DFT results

Task: estimate the TASK on r2SCAN geometries result for InP (F-43m) with Si on 3.12% of the P sites (6.1×10²⁰ cm⁻³) (periodic array of neutral dopants, at the undoped r2SCAN+rVV10 lattice, no spin-orbit coupling) (remark: not checked against measurements).
Answer: shift caused by doping in the lowest of the levels split from the top of the valence band -0.567 eV, SW of the lowest VBM sublevel 10 %, doping-induced shift of the second-lowest sublevel of the split valence band edge 0.155 eV and spectral weight of the second-lowest sublevel of the split valence band edge 89 %

Q: What does TASK on r2SCAN geometries give for 4H-SiC (P63mc) with Sn on 2.78% of the C sites (1.3×10²¹ cm⁻³) (periodic array of neutral dopants, site beside 4 Si (hexagonal), at the undoped r2SCAN lattice, site symmetry 3m, no spin-orbit coupling) (remark: not checked against measurements; another form is close in energy, and other methods may prefer it; the valence band edge is ill-defined)?
A: The shift caused by doping in the lowest of the levels split from the top of the valence band is -0.218 eV, the SW of the lowest VBM sublevel is 76 %, the doping-induced shift of the second-lowest sublevel of the split valence band edge is 1.466 eV and the spectral weight of the second-lowest sublevel of the split valence band edge is 17 %.